First-principles data

Formula & Symmetry & Functional & Result \\
\hline
monoclinic CuSnAsSe$_{3}$ & P2$_{1}$/m, no. 11 & DFT (r2SCAN) & 3d orbital population per Cu atom (occupied states) 9.7; occupied Cu 3d band centre relative to the VBM -2.26 eV; 5s orbital population per Sn atom (occupied states) 1.9; occupied Sn 5s band centre relative to the VBM -6.05 eV; 5p orbital population per Sn atom (occupied states) 1.8; 4s orbital population per As atom (occupied states) 1.9 \\
hexagonal YScPd$_{4}$Ga$_{2}$ & P$\bar{6}$m2, no. 187 & DFT (r2SCAN) & 4s orbital population per Ga atom (occupied states) 1.2; DOS-weighted average of E − E$_{F}$ over occupied Ga 4s states -6.76 eV; 4p orbital population per Ga atom (occupied states) 2.3; DOS-weighted average of E − E$_{F}$ over occupied Ga 4p states -3.05 eV \\
monoclinic La$_{2}$In$_{3}$Ge$_{2}$ & C2/m, no. 12 & DFT (r2SCAN) & 5p orbital population per In atom (occupied states) 1.8; DOS-weighted average of E − E$_{F}$ over occupied In 5p states -2.89 eV; 4s orbital population per Ge atom (occupied states) 1.3; DOS-weighted average of E − E$_{F}$ over occupied Ge 4s states -8.49 eV; 4p orbital population per Ge atom (occupied states) 2.7; DOS-weighted average of E − E$_{F}$ over occupied Ge 4p states -2.75 eV \\
orthorhombic TbNiGe & Pnma, no. 62 & DFT (r2SCAN) & 4p orbital population per Ge atom (occupied states) 3.2; DOS-weighted average of E − E$_{F}$ over occupied Ge 4p states -2.75 eV \\
alpha-silver vanadium trioxide & - & DFT (r2SCAN) & 4d orbital population per Ag atom (occupied states) 9.8; occupied Ag 4d band centre relative to the VBM -1.66 eV; 3d orbital population per V atom (occupied states) 3.0; occupied V 3d band centre relative to the VBM -4.28 eV; 2p orbital population per O atom (occupied states) 4.8; occupied O 2p band centre relative to the VBM -3.59 eV \\
rhombohedral Mg$_{2}$AgAu$_{4}$Sn & R$\bar{3}$m, no. 166 & DFT (r2SCAN) & 4d orbital population per Ag atom (occupied states) 9.9; DOS-weighted average of E − E$_{F}$ over occupied Ag 4d states -4.85 eV; 5d orbital population per Au atom (occupied states) 9.8; DOS-weighted average of E − E$_{F}$ over occupied Au 5d states -4.96 eV; 5s orbital population per Sn atom (occupied states) 1.7; DOS-weighted average of E − E$_{F}$ over occupied Sn 5s states -7.65 eV \\
tetragonal Sc$_{3}$Co$_{2}$In & P4/mmm, no. 123 & DFT (r2SCAN) & 3d orbital population per Sc atom (occupied states) 1.9; DOS-weighted average of E − E$_{F}$ over occupied Sc 3d states -1.78 eV; 3d orbital population per Co atom (occupied states) 7.8; DOS-weighted average of E − E$_{F}$ over occupied Co 3d states -2.01 eV; 5s orbital population per In atom (occupied states) 1.2; DOS-weighted average of E − E$_{F}$ over occupied In 5s states -5.93 eV \\
Ba2IrN & P4/mmm & r2SCAN+rVV10 & 5p orbital population per Ba atom (occupied states) 5.9; DOS-weighted average of E − E$_{F}$ over occupied Ba 5p states -13.96 eV; 5d orbital population per Ir atom (occupied states) 7.8; DOS-weighted average of E − E$_{F}$ over occupied Ir 5d states -2.86 eV; 2p orbital population per N atom (occupied states) 4.2; DOS-weighted average of E − E$_{F}$ over occupied N 2p states -4.79 eV \\
CsN3S2O4 & P21/c & DFT (r2SCAN) & 2p orbital population per O atom (occupied states) 4.8; occupied O 2p band centre relative to the VBM -3.48 eV \\
orthorhombic Y$_{2}$AlSn & Amm2, no. 38 & DFT (r2SCAN) & 4d orbital population per Y atom (occupied states) 2.0; DOS-weighted average of E − E$_{F}$ over occupied Y 4d states -1.59 eV; 3p orbital population per Al atom (occupied states) 2.4; DOS-weighted average of E − E$_{F}$ over occupied Al 3p states -1.99 eV; 5s orbital population per Sn atom (occupied states) 1.3; DOS-weighted average of E − E$_{F}$ over occupied Sn 5s states -7.75 eV \\
orthorhombic Sn$_{2}$(BF$_{4}$)F$_{3}$ & Pnma, no. 62 & r2SCAN+rVV10 & 2p orbital population per F atom (occupied states) 5.6; occupied F 2p band centre relative to the VBM -4.11 eV \\
LaAu2In2 & P4/nmm & DFT (r2SCAN) & 5d orbital population per La atom (occupied states) 2.0; DOS-weighted average of E − E$_{F}$ over occupied La 5d states -2.08 eV; 4f orbital population per La atom (occupied states) 0.1; DOS-weighted average of E − E$_{F}$ over occupied La 4f states -1.54 eV; 5d orbital population per Au atom (occupied states) 9.6; DOS-weighted average of E − E$_{F}$ over occupied Au 5d states -4.85 eV \\
La3YGe2C & Immm & DFT (r2SCAN) & 5d orbital population per La atom (occupied states) 1.9; 4f orbital population per La atom (occupied states) 0.2; DOS-weighted average of E − E$_{F}$ over occupied La 4f states -1.34 eV; 4d orbital population per Y atom (occupied states) 1.8; 4s orbital population per Ge atom (occupied states) 1.4; DOS-weighted average of E − E$_{F}$ over occupied Ge 4s states -7.66 eV \\
tetragonal Zr$_{2}$CrNiIr$_{2}$Al$_{2}$ & P$\bar{4}$m2, no. 115 & DFT (r2SCAN) & 5d orbital population per Ir atom (occupied states) 8.0; DOS-weighted average of E − E$_{F}$ over occupied Ir 5d states -3.44 eV; 3p orbital population per Al atom (occupied states) 2.4; DOS-weighted average of E − E$_{F}$ over occupied Al 3p states -3.60 eV \\
C28H28N2O4 & P-1 & r2SCAN+rVV10 & 2p orbital population per C atom (occupied states) 2.8; occupied C 2p band centre relative to the VBM -5.29 eV; 1s orbital population per H atom (occupied states) 0.7; occupied H 1s band centre relative to the VBM -5.97 eV; 2p orbital population per O atom (occupied states) 4.4; occupied O 2p band centre relative to the VBM -5.11 eV \\
Ba2SnBi4 & I4/mmm & r2SCAN+rVV10 & 5p orbital population per Ba atom (occupied states) 6.0; DOS-weighted average of E − E$_{F}$ over occupied Ba 5p states -13.71 eV; 5s orbital population per Sn atom (occupied states) 1.8; DOS-weighted average of E − E$_{F}$ over occupied Sn 5s states -6.92 eV; 5p orbital population per Sn atom (occupied states) 2.6; DOS-weighted average of E − E$_{F}$ over occupied Sn 5p states -2.19 eV \\
monoclinic MnPdTiSe$_{4}$ & Cm, no. 8 & DFT (r2SCAN) & 4p orbital population per Se atom (occupied states) 4.6; DOS-weighted average of E − E$_{F}$ over occupied Se 4p states -3.64 eV \\
tetragonal Ba$_{2}$RuAgN & P4/mmm, no. 123 & r2SCAN+rVV10 & 5p orbital population per Ba atom (occupied states) 6.0; DOS-weighted average of E − E$_{F}$ over occupied Ba 5p states -13.52 eV; 4d orbital population per Ru atom (occupied states) 7.2; DOS-weighted average of E − E$_{F}$ over occupied Ru 4d states -1.74 eV; 4d orbital population per Ag atom (occupied states) 9.9; DOS-weighted average of E − E$_{F}$ over occupied Ag 4d states -4.86 eV \\
tetragonal PtAuAl$_{4}$ & P4/mmm, no. 123 & DFT (r2SCAN) & 5d orbital population per Pt atom (occupied states) 9.0; DOS-weighted average of E − E$_{F}$ over occupied Pt 5d states -4.48 eV; 5d orbital population per Au atom (occupied states) 9.5; DOS-weighted average of E − E$_{F}$ over occupied Au 5d states -6.17 eV; 3p orbital population per Al atom (occupied states) 2.1; DOS-weighted average of E − E$_{F}$ over occupied Al 3p states -3.78 eV \\
monoclinic Nd$_{2}$(XeF$_{2}$)$_{5}$(AsF$_{6}$)$_{6}$ & C2/m, no. 12 & r2SCAN+rVV10 & 5p orbital population per Xe atom (occupied states) 4.6; occupied Xe 5p band centre relative to the VBM -1.87 eV; 2p orbital population per F atom (occupied states) 5.5; occupied F 2p band centre relative to the VBM -2.76 eV \\
Fr3BiF6 & P21/c & DFT (r2SCAN) & 6s orbital population per Bi atom (occupied states) 1.9; occupied Bi 6s band centre relative to the VBM -7.17 eV; 6p orbital population per Bi atom (occupied states) 1.0; occupied Bi 6p band centre relative to the VBM -3.70 eV; 2p orbital population per F atom (occupied states) 5.7; occupied F 2p band centre relative to the VBM -2.47 eV \\
triclinic TlInAs$_{2}$O$_{7}$ & P$\bar{1}$, no. 2 & DFT (r2SCAN) & 2p orbital population per O atom (occupied states) 4.9; occupied O 2p band centre relative to the VBM -2.45 eV \\
orthorhombic LaSb$_{3}$O$_{9}$ & Cmcm, no. 63 & DFT (r2SCAN) & 5d orbital population per La atom (occupied states) 1.0; occupied La 5d band centre relative to the VBM -2.83 eV; 4f orbital population per La atom (occupied states) 0.2; occupied La 4f band centre relative to the VBM -1.96 eV; 5s orbital population per Sb atom (occupied states) 0.7; occupied Sb 5s band centre relative to the VBM -8.21 eV \\
monoclinic Ba$_{3}$Au$_{3}$Zn & C2/m, no. 12 & DFT (r2SCAN) & 5p orbital population per Ba atom (occupied states) 6.0; DOS-weighted average of E − E$_{F}$ over occupied Ba 5p states -14.23 eV; 5d orbital population per Au atom (occupied states) 9.8; DOS-weighted average of E − E$_{F}$ over occupied Au 5d states -4.62 eV; 3d orbital population per Zn atom (occupied states) 10; DOS-weighted average of E − E$_{F}$ over occupied Zn 3d states -7.66 eV \\